Calculations on a neutral native silicon interstitial in rhombohedral Co₃Al₃Si (space group R3̄m) (28-atom simulation cell) with rMS-RPBEl (remark: doubtful) yield a net spin moment of the cell of 5.663 μB.

Calculations on cobalt-site palladium in cubic TiCoNiZn (space group F4̄3m) (site fraction 1/8) with DFT-r2SCAN (remark: doubtful) yield a net spin moment of the cell of 8.934 μB and a largest spin moment on one atom of 1.389 μB.

Calculations on oxygen-site nitrogen (site 3 of 6) in triclinic ZnIn₂VO₆ (space group P1) (site fraction 1/18) with DFT-r2SCAN yield a net spin moment of the cell of 2 μB and a largest spin moment on one atom of 0.812 μB.

With DFT-r2SCAN, we obtain for selenium-site antimony in a sheet of bismuth selenobromide (BiSeBr) (site fraction 1/12) a net spin moment of the cell of 1 μB and a largest spin moment on one atom of 0.263 μB.

Calculations on copper-site titanium in cubic copper(I) tetracyanoborate (CuBC₄N₄) (space group P4̄3m) (site fraction 1/4) with DFT-r2SCAN yield a net spin moment of the cell of 3 μB.

With LDA+U, we obtain for titanium-site vanadium in tetragonal perovskite lead titanate (V doping level: 12.5%) a net spin moment of the cell of 1 μB and a largest spin moment on one atom of 0.976 μB.

Calculations on magnesium-site chromium (4-fold site) in hexagonal magnesium boron nitride (site fraction 1/18) with vdW-DF2 yield a net spin moment of the cell of 3.999 μB and a largest spin moment on one atom of 3.309 μB.

With DFT-PBEsol, we obtain for the neutral sulfur vacancy (next to 3 Cr and 1 Zn) in cubic MnZnCr₄S₈ (space group F4̄3m) (28-atom simulation cell) a net spin moment of the cell of 14 μB and a largest spin moment on one atom of 3.787 μB.

Calculations on a neutral Si-on-Al antisite in a sheet of AlPSiS (48-atom cell) with DFT-PBEsol (remark: doubtful) yield a net spin moment of the cell of 0.456 μB and a largest spin moment on one atom of 0.014 μB.

With DFT (LDA), we obtain for the neutral indium vacancy (site 3 of 3) in monoclinic ordered In₀.₅Al₀.₅N (space group Cm) (32-atom simulation cell) a net spin moment of the cell of 2.999 μB and a largest spin moment on one atom of 0.823 μB.

With DFT (LDA), we obtain for aluminum-site cobalt in zinc-blende aluminum nitride (site fraction 1/27) a net spin moment of the cell of 4 μB and a largest spin moment on one atom of 2.650 μB.

With DFT-r2SCAN, we obtain for the neutral cadmium vacancy (site 4 of 5) in monoclinic ordered CdS₀.₈Se₀.₂ (space group Cm) (30-atom simulation cell) (remark: doubtful: the moment doesn't fit the electron count, so bands are partly filled on this k-mesh) a net spin moment of the cell of 1.739 μB and a largest spin moment on one atom of 0.226 μB.

Calculations on niobium-site molybdenum in tetragonal KNaLaNbO₅ (space group P4/nmm) (site fraction 1/4) with DFT-PBEsol yield a net spin moment of the cell of 1 μB.

Calculations on a neutral native iodine interstitial in rhombohedral cesium calcium iodide (CsCaI₃) (space group R3̄c) (30-atom simulation cell) with r²SCAN+rVV10 yield a net spin moment of the cell of 1 μB.

With DFT-PBEsol, we obtain for selenium-site sulfur in rhombohedral NaGdSe₂ (space group R3̄m) (S doping level: 12.5%) a net spin moment of the cell of 28 μB and a largest spin moment on one atom of 6.936 μB.

With DFT-PBEsol, we obtain for a neutral Mg vacancy (next to 1 S and 3 Te) in Mg2Cd3S4Te (space group R3m) (40-atom cell) (remark: doubtful) a net spin moment of the cell of 0.222 μB and a largest spin moment on one atom of 0.044 μB.

With DFT-HSE06, we obtain for Br substituting for Se in Cs4KCuO2Se (space group P4/mmm) (1 in 4) (remark: doubtful) a net spin moment of the cell of 1 μB.

With N12, we obtain for the neutral chlorine vacancy in trigonal RbCdIrCl₆ (space group P312) (27-atom simulation cell) a net spin moment of the cell of 1 μB and a largest spin moment on one atom of 0.684 μB.

With vdW-DF-cx, we obtain for As substituting for Se in YSeF (space group P-6m2) (5.56% As) a net spin moment of the cell of 1 μB and a largest spin moment on one atom of 0.434 μB.

Calculations on tellurium-site antimony (next to 4 Hg) in rhombohedral ordered Hg₀.₇₅Zn₀.₂₅Se₀.₂₅Te₀.₇₅ (space group R3m) (site fraction 1/12) with DFT-HSE06 (remark: doubtful) yield a net spin moment of the cell of 0.000 μB and a largest spin moment on one atom of 0.000 μB.

With r²SCAN+rVV10, we obtain for Cu substituting for Mg in Ca2MgO3 (space group P-3m1) (1 in 4) a net spin moment of the cell of 1 μB and a largest spin moment on one atom of 0.619 μB.

Calculations on a neutral native magnesium interstitial in orthorhombic MgNi₂O₅ (space group C222₁) (32-atom simulation cell) with DFT-PBEsol (remark: doubtful: the moment doesn't fit the electron count, so bands are partly filled on this k-mesh) yield a net spin moment of the cell of 0.642 μB and a largest spin moment on one atom of 0.781 μB.

Calculations on Cl substituting for O in PuO2 (space group Fm-3m) (1 in 16) with DFT-PBEsol yield a net spin moment of the cell of 33 μB and a largest spin moment on one atom of 3.778 μB.

With DFT (LDA), we obtain for Sc substituting for Se (site 2 of 2) in epsilon-InSe (space group P-6m2) (1 in 16) (remark: doubtful) a net spin moment of the cell of 0.307 μB and a largest spin moment on one atom of 0.122 μB.

With DFT-r2SCAN, we obtain for Ge substituting for Bi in BiGaO3 (space group Pmc21) (1 in 6) a net spin moment of the cell of 1 μB and a largest spin moment on one atom of 0.176 μB.

Calculations on a neutral boron-on-sulfur antisite (site 2 of 4) in monoclinic CaB₂S₄ (space group Cc) (42-atom simulation cell) with DFT-r2SCAN yield a net spin moment of the cell of 1 μB.

With vdW-DF2, we obtain for Pb substituting for Ru in Ba2LaRuO6 (space group R-3) (1 in 4) (remark: not the ground state) a net spin moment of the cell of 8 μB and a largest spin moment on one atom of 1.664 μB.

Calculations on rhodium-site iridium in tetragonal Hf₃Rh₂Co (space group P4/mmm) (Ir doping level: 12.5%) with DFT-r2SCAN (remark: doubtful) yield a net spin moment of the cell of 5.692 μB.

Calculations on indium-site tin in trigonal CsPbInCl₆ (space group P312) (Sn doping level: 25%) with r²SCAN+rVV10 yield a net spin moment of the cell of 1 μB and a largest spin moment on one atom of 0.307 μB.

With DFT-PBEsol, we obtain for antimony-site tin in tetragonal ScSbO₄ (space group I4₁md) (site fraction 1/4) (remark: doubtful) a net spin moment of the cell of 0.482 μB and a largest spin moment on one atom of 0.088 μB.

With DFT-r2SCAN, we obtain for the neutral arsenic vacancy (next to 1 B) in trigonal Ga₂B₄As₃Sb₃ (space group P3m1) (36-atom simulation cell) (remark: doubtful) a net spin moment of the cell of 1 μB.

Calculations on sulfur-site iodine (site 2 of 2) in monoclinic K₂CdSnS₄ (space group C2) (I doping level: 25%) with mTASK yield a net spin moment of the cell of 1 μB and a largest spin moment on one atom of 0.325 μB.